Simulation summary

| crystal | space group | measured | theory | remark | static dielectric constant |
|---|---|---|---|---|---|
| Al$_2$SiTe | I$\bar{4}$2d | - | r2SCAN and r2SCAN+rVV10 | - | 11.9 |
| yttrium cobalt iodide Y$_7$CoI$_{12}$ | R$\bar{3}$ | - | r2SCAN and r2SCAN+rVV10 | - | 10.5 |
| zinc indium rhodium oxide ZnInRhO$_4$ | Imma | - | r²SCAN | - | 10.9 |
| Mg$_2$Sn$_2$AsP$_3$ | C2 | - | r2SCAN and r2SCAN+rVV10 | - | 10.9 |
| magnesium zinc sulfide MgZnS$_2$ | Cm | - | r²SCAN | - | 7.5 |
| CaNi$_3$(P$_2$O$_7$)$_2$ | P2$_1$/c | - | r2SCAN+U and HSE06 | - | 7.6 |
| Ba$_3$SrSi$_8$O$_8$N$_8$ | P1 | - | r²SCAN | - | 11.0 |
| rutile FeF2 | P42/mnm | - | r2SCAN+U and HSE06 | - | 6.6 |
| gallium vanadium fluoride GaVF$_4$ | C2/c | - | r2SCAN+U and HSE06 | - | 20.6 |
| CaNiSi2O6 | C2/c | static permittivity 9.05 (ceramic, at 1 MHz, 94.8% dense, not porosity corrected) | r2SCAN+U and HSE06 | - | 8.2 |
| Sr$_2$Mn$_2$OSe$_2$F$_2$ | I4/mmm | - | r2SCAN and HSE06 | - | 19.0 |
| calcium indium vanadium oxide Ca$_2$InVO$_6$ | P2$_1$/c | - | r²SCAN | - | 50.4 |
| half-Heusler LuNiBi | - | - | r²SCAN | - | 24.2 |
| AsP$_3$ | Cm | - | r2SCAN and r2SCAN+rVV10 | - | 9.3 |
| Sr2MgBiSb | Cmc21 | - | r2SCAN and r2SCAN+rVV10 | - | 14.7 |
| TeS | P2$_1$2$_1$2$_1$ | - | r2SCAN and r2SCAN+rVV10 | - | 13.1 |
| SrBi2O4 | C2/m | - | r2SCAN and r2SCAN+rVV10 | - | 15.1 |
| Se$_2$F | P1 | - | r2SCAN and r2SCAN+rVV10 | - | 13.1 |
| Ca$_5$Ge$_2$N$_6$ | C2/c | - | r²SCAN | - | 20.6 |
| AgAlSiSe$_4$ | I$\bar{4}$ | - | r2SCAN and r2SCAN+rVV10 | - | 8.2 |
| Sb$_3$O$_2$F$_5$ | P2/c | - | r2SCAN and r2SCAN+rVV10 | has imaginary modes | 13.4 |
| CdCl2-type nickel dichloride | R$\bar{3}$m | - | r2SCAN+U+rVV10 and HSE06 | - | 5.3 |
| bismuth manganese oxide Bi$_{12}$MnO$_{20}$ | C2 | Bi12MnO20 (I23): static permittivity 39.4 (ceramic, microwave frequency, slightly oxygen-deficient) | r2SCAN+U and PBEsol+U | - | 42.6 |
| carborundum (SiC) | P6$_3$mc | SiC (hexagonal, P63mc): static permittivity 9.66 | r²SCAN | - | 9.9 |
| ZnIn$_2$Te$_2$S$_2$ | P1 | - | r2SCAN and r2SCAN+rVV10 | - | 10.7 |
| SrRuO4 | I41/amd | - | r2SCAN and HSE06 | - | 9.2 |
| gadolinium nickel antimonide GdNiSb | F$\bar{4}$3m | - | r2SCAN and HSE06 | - | 18.6 |
| strontium molybdenum oxide Sr$_3$MoO$_6$ | P2$_1$/c | - | r²SCAN | - | 24.1 |
| strontium gallium oxide SrGa$_4$O$_7$ | Pmn2$_1$ | - | r²SCAN | - | 11.9 |
| pyrite-type platinum diphosphide | - | - | r²SCAN | - | 20.0 |
| kieserite-type ZnSeO$_4$·H$_2$O | - | - | r²SCAN | - | 7.6 |
| lithium neptunium oxide Li$_4$NpO$_5$ | I4/m | - | r2SCAN and HSE06 | - | 14.7 |